Computed values

bare hexagonal La2O3(0001), ligand transfer O* + SOCl2 → O-SOCl* + Cl*, which hands Cl to a top La atom (originally bonded to 6 O), 1.20 nm² cell by ωB97M-V//r²SCAN+rVV10 (remark: not checked against measurements; a lower path may exist) → intrinsic activation energy (relative to the adsorbed reactant) 0.07 eV, saddle-point energy relative to the separated reactants -0.78 eV, reverse barrier 1.77 eV, overall energy barrier (largest energy rise from any state to any later state) 0.07 eV
OH-terminated α-cristobalite SiO$_2$(101) with 4.9 single Si-OH groups per nm², band of the umbrella of CH3 bonded to N (mixed with the antisymmetric deformation of CH3 bonded to N; 6 modes per cell) at the reacting site after the step La-O-H* + Hf(NMe2)4 → La-O-Hf(NMe2)3* + HNMe2 (earlier: LaCp3 binds at O-H and loses Cp as CpH, then H2O replaces the grafted group's Cp with OH, releasing CpH (twice)), lateral cell size 1.6 nm² by r²SCAN+rVV10 (remark: not checked against measurements; other bonds also changed, which the equation doesn't show; the product may have lower forms) → infrared band strength per cell for out-of-plane polarisation 2.0 km/mol
adsorbed Re cluster of size n = 4 on an isolated MoS$_2$ monolayer with a 1/16 fraction of S vacancies in its top S plane, most stable cluster geometry obtained, surface reaction not included by PBEsol (remark: the same calculation in r2SCAN+rVV10 missed its lab check; rests on an intact structure that is metastable against reacting with the surface) → energy per atom relative to the bulk metal 2.66 eV, binding energy per atom relative to free atoms (positive = bound) 6.13 eV
bare C54-phase TiSi$_2$(001), Cl atom (bonded to Ti of the surface; one of 3 alike) of reacted WCl6 (split into Cl3W (on Si and Ti) and 3 × Cl (on Ti)), surface coverage 0.64 nm⁻² by PBEsol ΔSCF on r²SCAN+rVV10 geometries (remark: not checked against measurements; the thin slab distorts; the surface is metastable, as it has a lower form; other products may be lower) → Cl 2p3/2 BE shift (after adding the work function of the surface without adsorbates, reference: Cl attached to W in WCl$_6$ vapor) -3.90 eV
p(2×2) asymmetric-dimer phase of bare Ge(100), band of the C-H stretch of CH3 bonded to N (the 3rd highest in wavenumber of 3 such; one mode per cell) at the reacting site after the step Hf(NMe2)4 → Hf(NMe2)3* + NMe2*, lateral cell size 1.3 nm² by r²SCAN+rVV10 (remark: the product may have lower forms) → bond length averaged over the stretching bonds 1.108 Å, Cartesian harmonic force constant k coupling the two atoms along their bond 25.1 eV/Å²
β-Si3N4(0001) with 6.0 NH2 and 6.0 NH per nm², band of the antisymmetric N-H stretch of weakly hydrogen-bonded NH2 bonded to Si (one mode per cell) at the reacting site after the step N-H* + Hf(NEtMe)4 → N-Hf(NEtMe)3* + HNEtMe, 1.5 nm² cell by PBEsol (remark: the product may have lower forms) → bond length averaged over the stretching bonds 1.022 Å
extra Bi atom in porous organosilicate dielectric (SiCOH) with 2 CH3 : 3 Si, -1 charge state, Fermi level at the middle of the gap, averaged over supercells using the most stable site in each by DD-PBE0 on r²SCAN geometries (remark: not checked against measurements; the glass is a bond-switching model) → solution energy relative to a free Bi atom 3.07 eV
amorphous In-Ga-Zn-O (In:Ga:Zn = 1:1:2), In atom (bonded to 5 O; 3.20 Å from the defect) at interstitial H (charge -1; as a hydroxyl; nearest metals Zn at 2.5 Å, Zn at 2.6 Å, Ga at 2.7 Å, In at 2.9 Å and Zn at 3.0 Å) by r2SCAN (remark: not checked against measurements; a learned potential made the glass; metals trap two of the electrons, and in HSE06 such forms are almost never as stable as charge +1; includes a lasting rearrangement of the glass; without the cell's charged background, about 0.2 eV higher per unit of positive charge; with the core hole its sign may differ) → initial-state ΔBE(In 1s) vs. the In mean in the defect-free film 0.06 eV, initial-state In 1s core-level binding energy shift relative to the same atom in the defect-free structure 0.27 eV
Si$_2$N$_2$O (space group Cmc2$_1$, No. 36), Sc-for-Si substitution ($\mathrm{Sc_{Si}}$), total spin moment of 2 μB in the +1 charge state and 1 μB in the 0 charge state by HISS (remark: such values missed their lab check) → effective mode energy in charge state +1, one-dimensional +1/0 configuration coordinate 63 meV, reorganisation energy λ for q = 0, starting at the q = +1 equilibrium geometry 1.14 eV, Huang-Rhys parameter for charge state 0, from the relaxed geometry of charge state +1 15, effective mode energy in charge state 0, one-dimensional +1/0 configuration coordinate 70 meV, 0 K emission peak width (FWHM) for capture of a CBM electron by the +1 charge state 0.71 eV
α-quartz GeO2 (space group P3121), Al on Ge's site next to P on Ge's site, in its lowest form at each charge by HSE06 (remark: the supercell may bias an open shell's anisotropy; its two charges lie on unlike sites or axes; not checked against measurements) → (+1/0) charge transition level above the VBM at -1.5% hydrostatic volume change 0.840 eV, (+1/0) charge transition level above the VBM at +1.5% hydrostatic volume change 0.824 eV, CTL (+1/0) referenced to the valence band edge, -2% in-plane biaxial strain on (001) 0.851 eV, CTL (+1/0) referenced to the valence band edge, +2% in-plane biaxial strain on (001) 0.791 eV, Fermi level above E$_V$ at which the stable charge state changes between +1 and 0, for the lowest-energy defect orientation at -1% strain under uniaxial stress along [100] 0.837 eV, Fermi level above E$_V$ at which the stable charge state changes between +1 and 0, for the lowest-energy defect orientation at +1% strain under uniaxial stress along [100] 0.819 eV
polar Pca2₁ phase of Hf$_{0.5}$Zr$_{0.5}$O$_2$ with 3.12 cat.% Be and compensating vacancies on 1.56% of O sites, (001) film with ε$_{xx}$ = ε$_{yy}$ = 0% in the film plane, one Zr$_{16}$Hf$_{15}$BeO$_{63}$ SQS supercell, all polar units switched together via the tetragonal phase by r²SCAN+rVV10 (remark: the tetragonal structure is distorted) → anion switching displacement relative to the cations (mean) 0.484 Å, effective charge of an anion over its travel -2.00 e
monoclinic ZrO$_2$, Pd-for-Zr substitution ($\mathrm{Pd_{Zr}}$), charge +1, spin 1/2, about C1 symmetry, nucleus: Zr with 7 O at 2.03 to 2.39 Å, 2.39 Å from the atom with the most spin by DD-PBE0 on HSE06 geometries (remark: a lower, rearranged state exists) → ∫(ρ↑ − ρ↓) dV over the atom's Voronoi cell -0.009 electrons
gas-phase abstraction Ni(dmap)_2 + CH$_3$ → Ni(CH$_3$N(CH$_3$)CH$_2$C(CH$_3$)O)(dmap) + CH$_4$, dmap = 1-dimethylamino-2-propoxide, dmap: 1-dimethylamino-2-propoxide by transition-state theory with Eckart tunneling on PW6B95-D3(BJ)//ωB97X-D3(BJ) (remark: not checked against measurements) → log10(k$_∞$/cm³ molecule⁻¹ s⁻¹) at 100 °C -14.2, log10(k$_∞$/cm³ molecule⁻¹ s⁻¹) at 200 °C -13.9, log10(k$_∞$/cm³ molecule⁻¹ s⁻¹) at 300 °C -13.7, log10(k$_∞$/cm³ molecule⁻¹ s⁻¹) at 400 °C -13.5
the reaction Mo(C6H6)2* → Mo(C6H6)* + C6H6* on Mo(110) precovered with 9.1 NH per nm², 1.75 nm² cell by RPBE//rev-vdW-DF2 (remark: the layer has a lower arrangement that the search missed; the barrier may be too high, as the path starts above the reactants' lowest state; the saddle has no imaginary mode on a rigid slab; any barrier to entering the layer is left out; DFT didn't follow the whole path) → E$_{TS}$ relative to the gas-phase reactant 2.13 eV
amorphous Ga-Zn mixed oxide with a molar Ga-to-Zn ratio of 1:2, Zn atom (bonded to 4 O; 3.13 Å from the defect) at an O vacancy (charge +2; the missing O was bonded to 2 Ga and 2 Zn; nearest metals Zn at 2.1 Å, Ga at 2.2 Å, Ga at 2.5 Å, Zn at 2.6 Å and Zn at 3.1 Å) by r2SCAN (remark: not checked against measurements; a learned potential made the glass; includes a lasting rearrangement of the glass; without the cell's charged background, about 0.2 eV higher per unit of positive charge; with the core hole its sign may differ) → initial-state ΔBE(Zn 1s) vs. the Zn mean in the defect-free film -0.05 eV, initial-state Zn 1s core-level binding energy shift relative to the same atom in the defect-free structure 0.04 eV
the gas-phase protolysis Pt(CH3)2(cod) + (CH3)3CNH2 → Pt((CH3)3CNH)(CH3)(cod) + CH4, cod: 1,5-cyclooctadiene by PW6B95-D3(BJ)//ωB97X-D3(BJ) (remark: the same calculation in ωB97M-V missed its lab check on activation energies) → 298 K activation enthalpy for the singlet channel measured from the separated-reactant asymptote 161.2 kJ mol⁻¹